First-principles data

[DFT-HSE06] Th3P4-type Zr₃N₄: computed band-gap energy = 1.56 eV; vs measured: band gap = 1.6 eV (cubic Th3P4 type, direct; spectroscopy combined with theory, soft X-ray spectroscopy)
[optPBE-vdW] NiPdAs [P-62m]: mean atomic volume = 14.4 Å^3/atom
[r²SCAN+rVV10] Zr₃S₄Te₂ [P3m1]: E_f = -1.59 eV per atom
[DFT-HSE06] AlGaVTi [Pmmm]: mean atomic volume = 14.7 Å^3/atom
[DFT-HSE06] In₂Au [P4/mmm], with the lattice vectors of PdIn₂ (remark: doubtful): mean Fermi speed = 11.82 10⁵ m/s
[PBEsol on HSE06 bands with spin–orbit coupling] LiNaKSb [R3m]: one-third of the trace of the electron mobility tensor at room temperature = 380.3 cm²/Vs, electron mobility in the ab plane at room temperature = 392.6 cm²/Vs, c-axis electron mobility at room temperature = 355.7 cm²/Vs, direction-averaged hole drift mobility at room temperature = 37.31 cm²/Vs, μ_h (⊥ c, 300 K) = 55.45 cm²/Vs, 300 K hole mobility along the crystallographic c axis = 1.033 cm²/Vs
[PET-OMAD-S (machine-learned potential)] Hg₃MgS₂Se₂ [R-3m]: lowest optical phonon frequency at Γ (imaginary shown as negative) = -54.60 cm-1
[B3PW91] InAlN2 [R3m], +1.5% biaxial strain in the (10-10) plane: computed band-gap energy = 2.09 eV; vs measured: Al0.5In0.5N (alloy, wurtzite, P63mc): optical gap = 2.56 eV (film, sputtered on sapphire, degenerate n-type 10^20-10^21 cm-3, Burstein-Moss shifted)